{"compound": "YScN2", "space_group": "P4/mmm", "system": "-0.8% uniaxial strain along [110]", "method": "PET-MAD-S 1.6 (machine-learned potential)", "energy relative to the unstrained cell [meV/atom]": 0.853, "uniaxial stress, positive in tension [GPa]": -2.637}
{"compound": "Sc2InGaO6", "space_group": "R3", "system": "+1% biaxial strain in the (0001) plane", "method": "MACE-MPA-0 (machine-learned potential)", "energy relative to the unstrained cell [meV/atom]": 2.443, "mean in-plane stress, positive in tension [GPa]": 3.269}
{"compound": "NiAgIn", "space_group": "P3m1", "system": "-2% uniaxial strain along [1-100]", "method": "CHGNet 0.3.0 (machine-learned potential)", "energy relative to the unstrained cell [meV/atom]": -0.230, "uniaxial stress, positive in tension [GPa]": -0.044}
{"compound": "HgPSe3", "space_group": "C2/m, monoclinic", "system": "+2% (001) biaxial strain, out-of-plane dimension fixed", "method": "PBE+D3(BJ)", "energy relative to the unstrained cell [meV/atom]": 5.407, "mean in-plane stress, positive in tension [GPa]": 1.674}
{"compound": "Ga2InScO6", "space_group": "R3, rhombohedral", "system": "shear strain of +3% between the [1-100] and [11-20] directions", "method": "PET-OMat-S (machine-learned potential)", "energy relative to the unstrained cell [meV/atom]": 2.376, "shear stress [GPa]": 2.252}
{"compound": "Ga2InPSb2", "space_group": "Imm2, orthorhombic", "system": "+2.4% [100] uniaxial strain", "method": "DFT (r2SCAN)", "energy relative to the unstrained cell [meV/atom]": 3.987, "uniaxial stress, positive in tension [GPa]": 1.918}
{"compound": "HgCs2O2", "space_group": "I4/mmm, tetragonal", "system": "(001) plane strained biaxially by -2%", "method": "PET-MAD-S 1.6 (machine-learned potential)", "energy relative to the unstrained cell [meV/atom]": 2.257, "mean in-plane stress, positive in tension [GPa]": -0.637}
{"compound": "CrFeLuO4", "space_group": "R3m, rhombohedral", "system": "+1.2% [0001] uniaxial strain", "method": "CHGNet 0.3.0 (machine-learned potential)", "energy relative to the unstrained cell [meV/atom]": 0.828, "uniaxial stress, positive in tension [GPa]": 1.728}